A C atom (bonded to 3 H and N; one of 8 alike) of intact adsorbed Sn(NMe2)4 on hydroxylated monoclinic ZrO$_{2}$($\bar{1}$11) surface (4.5 bridging OH/nm²) (coverage 0.75 per nm²) was studied in HSE06 ΔSCF on r²SCAN+rVV10 geometries (remark: not checked against measurements; a bond of the surface opens), where its C 1s core-level shift (CLS) referenced to C with 3 H and one N as bonded neighbors in the isolated Sn(NMe2)4 molecule equals -1.18 eV.